First-principles data

compound  space group  case  theory  remark  result
a-InGaZnO (In:Ga:Zn = 2:2:1)  -  O atom (neighbours Ga at 1.85 Å (which has 4 O), Ga at 1.91 Å (5 O), In at 2.27 Å (6 O)), pristine structure from quench run 5, 1 eV line broadening, absolute energy scale set by the measured peak of ZnO  LAK with a full core hole on r2SCAN geometries  such values missed their lab check; a learned potential made the glass  E_onset (O K-edge, σ = 0.25 Mb) 532.52 eV; centroid energy of the O K-edge absorption spectrum between 528 and 548 eV 538.41 eV; energy position of peak 1 of 4 in the O K-edge X-ray absorption near-edge structure 534.5 eV; absorption peak position E_peak at the O K edge (peak 2 of 4) 536.3 eV; energy of the 3rd of 4 absorption maxima at the oxygen K edge 540.5 eV; O K-edge XAS peak position (4th of 4 peaks) 543.7 eV
(100) surface of β-ZrF4  -  ligand transfer F* + AlCl(CH3)2 → CH3* + AlFCl(CH3), which hands CH3 to a top Zr atom (originally bonded to 6 F; already with 1 CH3 in place of as many F), surface unit cell of 1.54 nm²  r2SCAN+rVV10  not checked against measurements  ΔE_ads before reaction (negative if bound) -1.77 eV; energy change from the separated reactants to the products as adsorbed, desorption not included -0.89 eV; overall reaction energy for the lowest-energy surface structure found, separated reactants to separated products 0.61 eV
rutile GeO2  -  Fe_Ge defect, total spin moment of 3 μB in the +1 charge state and 2 μB in the 0 charge state  DD-r2SCAN  such values missed their lab check  vertical emission energy for radiative capture of an electron by the defect in charge state +1 3.60 eV; vertical absorption energy for exciting an electron from the defect at charge 0 to the conduction band 4.90 eV; E_em^vert (h⁺ capture, initial q = 0) 0.10 eV; E_abs for hole photoemission to the valence band from q = +1 (vertical) 1.40 eV
amorphous In-Ga-Zn oxide (In:Ga:Zn = 2:1:1)  -  O atom (neighbours Ga at 1.90 Å (which has 4 O), In at 2.11 Å (5 O), In at 2.21 Å (6 O), Zn at 2.25 Å (5 O); 3.72 Å from the defect) at an O vacancy (charge 0; the missing O was bonded to 2 In, 1 Ga and 1 Zn; nearest metals Ga at 2.2 Å, Zn at 2.2 Å, In at 2.3 Å, In at 2.6 Å and In at 3.0 Å)  HSE06 on r2SCAN geometries  such values missed their lab check; a learned potential made the glass; includes a lasting rearrangement of the glass  NQCC C_Q for ¹⁷O 3.13 MHz; asymmetry parameter η of the electric field gradient tensor 0.76
glassy HfSiO4  -  reaction Hf-O + CH3OH → Hf-OCH3 + H-O of one molecule with one Hf-O bond, mean value for 3 representative bonds  r2SCAN on r2SCAN+rVV10 geometries  barely checked against measurements; a learned potential made the glass; probably about 0.2 eV too low, to judge by coupled cluster on molecules; the search is unsure in glasses with a metal; at some sites the attacked bond doesn't fully break  reaction barrier measured from the free molecule and the empty glass 1.86 eV
clean (10-10) facet of GaN  -  ordered monolayer of the alcohol C10H5F17O (R-OH → RO* + H*, R = 1H,1H,2H,2H-perfluorodecyl, H* on a surface anion), molecular coverage 2.43 nm⁻², 2 per periodic cell  rev-vdW-DF2  this kind of calculation missed its lab check  z_max(molecules) − z_max(uncoated surface), excluding H atoms 10.2 angstrom
gas-phase protonolysis TS for MoCl3I2 + HI → MoCl2I3 + HCl  -  on the doublet potential energy surface  ωB97X-D3(BJ)  -  forming H–Cl bond length 1.71 angstrom; MBO(H···Cl) for the bond being formed 0.30
atomic O adsorbed on Mo(321) precovered with 3.6 N(CH3)2 per nm²  -  1.11 nm² cell  r2SCAN+rVV10//rev-vdW-DF2  the same calculation in rev-vdW-DF2 missed its lab check on clean surfaces  formation energy w.r.t. H2O(g) + H2(g) -1.84 eV; shift in adsorption energy vs. the clean surface (positive if weaker) 0.11 eV
dangling bond on a Ge atom bonded to three O, with F added, near the interface of GeO2 on Ge(001)  -  z = 3.6 Å into amorphous GeO2, with z = 0 at interface 2  HSE06  one site in one model; a nearby site is lower; a lower state of another sort isn't counted; the site was built around H, so may be tight; a lower structure may be missing; not checked against measurements  F binding energy, E_F at the center of the Ge band gap, reference interstitial F 4.5 Å into amorphous GeO2, positive when bound 2.17 eV
a-InGaZnO (In:Ga:Zn = 3:1:2)  -  O atom (bonded to 2 In and 2 Zn; 3.65 Å from the defect) at interstitial H (charge +1; as a hydroxyl; nearest metals In at 2.4 Å, In at 2.4 Å, Ga at 2.4 Å, Zn at 2.6 Å and Zn at 3.2 Å)  r2SCAN  such values missed their lab check; a learned potential made the glass; the sign means little, as η is near 1  NQCC C_Q for ¹⁷O 0.91 MHz; asymmetry parameter η of the electric field gradient tensor 0.94
gas-phase protolytic ligand exchange between Ga(CH3)3 and CH3CH(CH3)OH forming Ga(CH3CH(CH3)O)(CH3)2 and CH4  -  -  ωB97X-D3(BJ)  -  interatomic distance R(Ga-O) of the newly created bond in the first product 1.80 angstrom; Mayer bond order of the new Ga-O bond in the first product 1.02; net atomic charge of Ga in the first product by Hirshfeld partitioning 0.55 e; d(H–C) of the new bond in the second product 1.10 angstrom; MBO(H–C) for the new bond in the second product 1.00
reactant complex of the gas-phase ligand exchange NbCp(CO)4 + Al(CH3)3 → Nb(CH3)(CO)4 + Al(CH3)2Cp  -  S = 0  ωB97M-V//ωB97X-D3(BJ)  not checked against measurements  H − H(separated reactants) at 298 K -25.1 kJ mol⁻¹
a-InGaZnO (In:Ga:Zn = 5:1:6)  -  Zn atom (neighbours O at 1.86, 1.92, 1.98 and 2.29 Å; nearest metal Zn at 2.70 Å; 2.68 Å from the defect) at an O vacancy (charge +2; the missing O was bonded to 1 In and 2 Zn; nearest metals In at 2.2 Å, Zn at 2.7 Å, Zn at 2.8 Å, Zn at 2.8 Å and Zn at 3.0 Å)  LAK on r2SCAN geometries  such values missed their lab check; a learned potential made the glass; includes a lasting rearrangement of the glass; the sign means little, as η is near 1  zinc-67 quadrupolar coupling C_Q 36.0 MHz; asymmetry parameter η of the electric field gradient tensor 0.84
monoclinic HfO2  P21/c, No. 14  (Nb_Hf–Si_Hf) defect complex, charge -2, spin 1/2, about C1 symmetry, nucleus: Hf with 7 O at 2.04 to 2.23 Å, 5.21 Å from the atom with the most spin  DD-PBE0 on HSE06 geometries  may be spin-contaminated  integrated spin magnetization in the atom's Voronoi volume -0.009 electrons
amorphous Ga-Zn-O with Ga:Zn = 5:1  -  O atom (bonded to 3 Ga; 3.07 Å from the defect) at an O vacancy holding one H (charge -1; as H on metal; the missing O was bonded to 3 Ga; nearest metals Ga at 1.5 Å, Ga at 1.5 Å, Ga at 1.8 Å, Ga at 3.3 Å and Ga at 3.5 Å)  HSE06 on r2SCAN geometries  such values missed their lab check; a learned potential made the glass; metals trap two of the electrons  NQCC C_Q for ¹⁷O 5.88 MHz
a-Si3N4 surface at coverages of 4.3 nm⁻² for NH2 and 4.3 nm⁻² for NH  -  etch step (*N)SiF3 + HF(g) → *NH + SiF4(g) (HF breaking the last Si-N back bond; once the site has reacted with 2 HF; the site also has a dative bond to *NH2), Si site, nearest neighbors before the step: F 1.61 Å, F 1.61 Å, F 1.63 Å, N 1.73 Å, N 2.15 Å, bond broken: 1.73 Å, cell area: 1.16 nm²  rev-vdW-DF2//r2SCAN+rVV10  not checked against measurements; one patch of a glass that a learned potential made; one site of one small amorphous model; the surface is metastable, as it has a lower form  ΔE_ads prior to reaction (< 0 when bound) -0.85 eV
non-crystalline In2O3  -  O atom (bonded to 3 In; 3.09 Å from the defect) at an O vacancy with one H 2.8 Å away (charge -1; as H on metal; the missing O was bonded to 4 In; the metals nearest to the vacant site are In at 1.8 Å, In at 2.1 Å, In at 2.1 Å, In at 2.6 Å and In at 3.7 Å)  r2SCAN  not checked against measurements; a learned potential made the glass; it may ionize in a larger cell; metals trap two of the electrons, and in HSE06 such forms are almost never as stable as charge +1; without the cell's charged background, about 0.2 eV higher per unit of positive charge; with the core hole its sign may differ  initial-state O 1s core-level binding energy shift relative to the O average in the defect-free film -0.23 eV; initial-state O 1s core-level shift (CLS) from the same atom's binding energy in the pristine structure 0.01 eV
clean (110) facet of NiAl  -  ordered monolayer of the alcohol C18H38O (R-OH → RO* + ½ H2, R = octadecyl), molecular coverage 4.33 nm⁻², 1 per periodic cell  rev-vdW-DF2  this kind of calculation missed its lab check; such changes were mostly too negative  WF shift vs. uncoated substrate -1.92 eV
interstitial oxygen near the interface between amorphous Al2O3 and the underlying amorphous In3GaZn2O8  -  1.5 Å inside a-Al2O3 from interface 2, coordinated by 2 O (q = +2) or by 2 Al and 1 Ga (q = -2)  HSE06  one site in one model; shallow levels aren't counted; the defect moves or rebonds away from this site; its depth differs with its charge  q(E_F = E_VBM), a-In3GaZn2O8 2 e; equilibrium defect charge in the n-type limit, E_F = E_C of amorphous In3GaZn2O8 -2 e
Zr atom dissolved interstitially in amorphous Ni55W45  -  starting positions at the largest voids, after relaxation, mean over sites  RPBE on r2SCAN geometries  the same calculation in r2SCAN missed its lab check; a learned potential made the glass; other atoms move most in some hops; single hops understate the barrier to diffusion  minimum single-hop barrier 2.57 eV
θ-Al2O3  C2/m, No. 12  migration of the In interstitial, path: the lowest for long-range travel along one line, charge +1  r2SCAN  a rival form or path lies close; not checked against measurements  lowest principal value of the migration dipole tensor, P_saddle − ⟨P_ground⟩ with the ground state averaged over its orientations (positive when it dilates the lattice) -29.5 eV; ΔP_2 (ΔP_1 ≤ ΔP_2 ≤ ΔP_3), principal values of the saddle-point elastic dipole minus the orientation-averaged ground-state dipole, positive = expansive -5.7 eV; max. principal value of the migration dipole tensor, transition state minus orientational average of the ground state (> 0 for expansion) 13.1 eV
initially adsorbate-free p(2×2) asymmetric-dimer Si(100) slab with Cl added at an areal density of 10.2 nm⁻²  -  one impact of a neutral 15 eV Ar atom, normal incidence, aimed 0.1 Å from the highest atom (Cl), path passing 0.10 Å from Cl 1.0 Å above the top and 1.68 Å from Si at the top, slab at 0 K, depth below the host's highest atom (negative above)  r2SCAN molecular dynamics  one trajectory, not a mean  rise in potential energy 611.2 fs into the simulation 6.63 eV
amorphous In-Ga-Zn oxide (In:Ga:Zn = 1:3:6)  -  O atom (bonded to 1 Ga and 2 Zn at 1.83 to 1.99 Å), defect-free, quenched sample 8  LAK on r2SCAN geometries  such values missed their lab check; a learned potential made the glass  NQCC C_Q for ¹⁷O 3.76 MHz
GaAl3P4  P-43m  Gd on Al's site, an ordered alloy, with the pure elements as reservoirs  r2SCAN with HSE06 band edges  the guest's 4f shell is frozen; not checked against measurements  formation energy (E_F = E_g/2) 0.25 eV; equilibrium charge state for a mid-gap Fermi level 0.00 e
hydroxylated (-111) surface of monoclinic ZrO2 with 4.5 bridging OH groups per nm²  -  Si atom (bonded to 2 Cl and Si, and to 2 O of the surface) of intact adsorbed Si2Cl6, surface concentration Γ = 0.75 nm⁻²  r2SCAN ΔSCF on r2SCAN+rVV10 geometries  not checked against measurements; partly dissociated, with a bond stretched by over 18%; a bond of the surface opens  Si 2p3/2 BE shift (reference: Si attached to Si and 3 Cl in Si2Cl6 vapor) -2.22 eV; Si 2p3/2 chemical shift in the initial-state approximation, referenced to silicon bonded to 3 Cl and one Si in the free Si2Cl6 molecule -0.98 eV; Si 2p3/2 BE shift due to final-state effects (ref. Si bound to 3 Cl and Si in Si2Cl6 vapour) -1.24 eV
amorphous Ta2O5 with 4.7 OH groups/nm²  -  surface O atom (bonded to 2 Ta, and to Zr of the adsorbate; 2.6 Å below the adsorbate-free surface's top heavy atom) beside the adsorbed product of the step O-Zr(NMe2)3* + H2O → O-Zr(NMe2)2(OH)* + HNMe2 (earlier: Zr(NMe2)4 binds at O-H and loses NMe2 as HNMe2), surface concentration Γ = 0.79 nm⁻²  PBEsol ΔSCF on r2SCAN+rVV10 geometries  its lab check passed, but had no case like this; one small patch, and a learned potential made the glass; the surface is metastable, as it has a lower form; one NMe2 had taken a further hydrogen beforehand, which the equation doesn't show; the product may have lower forms  BE(O 1s) relative to E_vac of the surface prior to adsorption (single-line experimental calibration) 535.64 eV; O 1s CLS relative to the substrate component 0.30 eV
4H-CSi  -  (Ti_Si–N_i) defect complex, 4H polytype, charge +2, spin 1/2, on the quasi-cubic site of Si, about Cs symmetry, nucleus: C with 4 Si at 1.83 to 1.89 Å, 2.69 Å from the atom with the most spin, mean of 2 alike  r2SCAN on HSE06 geometries  -  integrated spin magnetization in the atom's Voronoi volume 0.019 electrons
unmodified gold (111)  -  ordered monolayer of the thiol C11H24OS (R-SH → RS* + ½ H2, R = 11-hydroxyundecyl)  BEEF-vdW on rev-vdW-DF2 geometries  this kind of calculation missed its lab check; without the metal adatoms that real thiolates bind; without the herringbone reconstruction  most stable coverage by energy per molecule (among 3.92, 4.58 and 5.49) 4.58 molecules/nm²
a-InGaZnO (In:Ga:Zn = 2:1:3)  -  O atom (neighbours Ga at 1.86 Å (which has 4 O), Zn at 2.00 Å (4 O), In at 2.17 Å (6 O), In at 2.57 Å (4 O); 3.58 Å from the defect) at an O vacancy holding one H (charge -1; as H on metal; the missing O was bonded to 1 In and 2 Zn; nearest metals Zn at 1.2 Å, In at 1.8 Å, Zn at 2.0 Å, Zn at 3.2 Å and Zn at 3.3 Å)  r2SCAN ΔSCF  not checked against measurements; a learned potential made the glass; it may ionize in a larger cell; metals trap two of the electrons, and in HSE06 such forms are almost never as stable as charge +1; without the cell's charged background, about 0.2 eV higher per unit of positive charge  O 1s binding energy relative to the average for oxygen in the defect-free film -0.05 eV
ordered Hf0.5Zr0.5O2  Pc, No. 7  (C_O–Ga_Hf) defect complex, polar orthorhombic phase, Hf and Zr in alternate (001) planes, charge 0, spin 1/2, on the O site with 2 Hf and 1 Zr at a mean 2.11 Å, about C1 symmetry, nucleus: Zr with 7 O at 2.03 to 2.83 Å and 1 C at 2.31 Å, 2.31 Å from the atom with the most spin  PBEsol on HSE06 geometries  this charge is never the stable one; the isotropic part is numerically unsure by about 3 MHz; the isotropic part lacks core polarization  isotropic component of the ⁹¹Zr hyperfine tensor 9.29 MHz
the reaction MoI4* → MoI3* + I* on Si-terminated tetragonal MoSi2(112) precovered with 8.1 Cl per nm²  -  1.24 nm² cell  RPBE//rev-vdW-DF2  the surface itself rearranges; it may split as it lands; the layer has a lower arrangement that the search missed; the layer rearranges into a higher form than its reference, and a lower one may exist; may include a further rebuilding of the surface; no saddle, and the path may rise further; the reactant is unbound in this method, so this means little  peak energy of the proposed reaction pathway with respect to the adsorbed reactant 3.07 eV
Rh(111)/wz-Al0.86Sc0.14N(0001)/Rh(111) heterostructure under short-circuit conditions  -  8 cation layers, ordered alloy with the minority cation in zigzag chains, fcc Rh electrodes strained to the film's in-plane lattice, abrupt interfaces, single domain, at the interface P points away from  r2SCAN+rVV10  not checked against measurements  interfacial N–Rh contact density (N in the film, Rh in the electrode) 14.8 per nm²; smallest interatomic separation between film-side N and electrode-side Rh 2.11 angstrom; average contact length d_avg from nitrogen in the film to rhodium in the electrode 2.19 angstrom; interfacial Al–Rh contact density (Al in the film, Rh in the electrode) 19.7 per nm²; smallest interatomic separation between film-side Al and electrode-side Rh 2.65 angstrom; average contact length d_avg from aluminum in the film to rhodium in the electrode 2.93 angstrom